Computed values

## H-covered Si(111) with one adatom bound to each topmost Si, etch step (*Si)3SiI + I2(g) → (*Si)2SiI2 + *SiI (I2 breaking the Si-Si back bond), A_cell = 1.15 nm²
r2SCAN+rVV10 results
remark: not checked against measurements
energy change on adsorption of the intact reactant (negative if bound): -0.36 eV

## single Cu adatom on the Al(111) surface alloy with 25 at.% Mg in the outermost layer
PBEsol results
remark: the same calculation in r2SCAN+rVV10 missed its lab check on metal adatoms; the added element's arrangement is assumed
adatom binding energy relative to the free atom (negative = bound): -3.311 eV

## amorphous InGaZnO_x (In/Ga/Zn molar ratio 2/3/1), O atom (bonded to 1 In, 1 Ga and 1 Zn; 3.67 Å from the defect) at an O vacancy (charge +2; the missing O was bonded to 1 In and 2 Ga; nearest metals In at 1.9 Å, Ga at 2.5 Å, Ga at 2.6 Å, Ga at 3.0 Å and Ga at 3.3 Å)
LAK on r2SCAN geometries results
remark: such values missed their lab check; a learned potential made the glass
oxygen-17 quadrupolar coupling C_Q: 4.57 MHz

## adsorbed Si2H6 on the Si-terminated tetragonal-phase WSi2(112) slab with a preadsorbed CO coverage of 9.6 nm⁻², slab cell with a surface area of 1.24 nm²
r2SCAN+rVV10//rev-vdW-DF2 results
remark: the same calculation in rev-vdW-DF2 missed its lab check on clean surfaces; the surface itself rearranges; the layer rearranges into a lower form than its reference; an adsorbed state may be short-lived; the layer has a lower arrangement that the search missed; the search may have missed a lower arrangement of the layer; may include a further rebuilding of the surface; the layer is metastable
adsorption energy (negative values indicate binding): -0.43 eV
change in adsorption energy relative to the clean surface (positive = weaker binding): -0.05 eV

## F-exchanged Ge(100)-(2×1):H (one H per dimer atom) with 1.6 H per nm² converted to F, reaction H(surface) + HF(g) → F(surface) + H2(g), 1.28 nm² slab cell
r2SCAN+rVV10 results
remark: this method missed its lab check on metals
integral reaction energy at this coverage, averaged from zero coverage: -0.39 eV
mean differential reaction energy over the coverage step from 0.8 per nm² to this coverage: -0.38 eV

## reaction IrCp(CO)2* → IrCp(CO)* + CO* on Ir(111) precovered with 5.0 O per nm², slab cell with a surface area of 1.61 nm²
optB88-vdW//rev-vdW-DF2 results
remark: the same calculation in rev-vdW-DF2 missed its lab check on clean surfaces' barriers; an adsorbate's ring lies on the surface, and has nearly left its metal
forward activation barrier from the adsorbed reactant: 0.53 eV

## amorphous InGaZnO_x (In/Ga/Zn molar ratio 1/4/1), O atom (bonded to 3 Ga; 2.78 Å from the defect) at an O vacancy (charge 0; the missing O was bonded to 2 Ga and 1 Zn; nearest metals Zn at 1.3 Å, Ga at 1.5 Å, Ga at 2.9 Å, Ga at 3.2 Å and Ga at 3.3 Å)
r2SCAN results
remark: such values missed their lab check; a learned potential made the glass
oxygen-17 quadrupolar coupling C_Q: 6.05 MHz
EFG tensor asymmetry: 0.41

## amorphous InGaZnO_x (In/Ga/Zn molar ratio 2/1/2), O atom (bonded to 1 Ga and 2 Zn; 3.48 Å from the defect) at an O vacancy with one H 3.5 Å away (charge -1; as H on metal; the missing O was bonded to 1 In, 1 Ga and 1 Zn; the metals nearest to the vacant site are Zn at 1.7 Å, In at 1.9 Å, In at 2.4 Å, Zn at 3.3 Å and In at 3.4 Å)
r2SCAN results
remark: not checked against measurements; a learned potential made the glass; it may ionize in a larger cell; metals trap two of the electrons, and in HSE06 such forms are almost never as stable as charge +1; without the cell's charged background, about 0.2 eV higher per unit of positive charge; with the core hole its sign may differ
initial-state contribution to the O 1s binding energy shift from the average over O atoms in the defect-free film: -0.17 eV
initial-state O 1s core-level binding energy shift relative to the same atom in the defect-free structure: -0.07 eV

## GaAs in F-43m, ordered alloy with Mg on 1 of 8 Ga sites, neutral Ga7MgAs8 cell of symmetry F-43m
r2SCAN results
remark: good to about 1 Å³
solute-induced change in volume ΔV per atom of magnesium, referenced to the pure matrix: 7.2 Å^3

## gaseous MgCp(iPr), name: (cyclopentadienyl)(isopropyl)magnesium
r2SCAN-D4//ωB97X-D3(BJ) results
remark: not checked against measurements; the ion is at best metastable
adiabatic electron affinity: 0.10 eV
vertical detachment energy (VDE) of the anion: 0.53 eV

## HfO2 in Pca21, C on O's site next to Y on Hf's site, in its lowest form at each charge
HSE06 results
remark: the supercell may bias an open shell's anisotropy; a charge isn't stable at this strain; not checked against measurements
ΔE_form (-2% biaxial strain, (001) plane, q = 0): 774 meV
formation energy relative to the unstrained crystal at -1% strain under [100] uniaxial stress, defect charge 0: 133 meV

## bare Cu(111), band of the Mo-O stretch of O bonded to Mo (one mode per cell) at the reacting site after the step MoO2Cl2 → MoOCl2* + O*, 0.9 nm² cell
rev-vdW-DF2 results
remark: such values missed their lab check in r2SCAN+rVV10; the product may have lower forms
harmonic frequency ω: 982 1/cm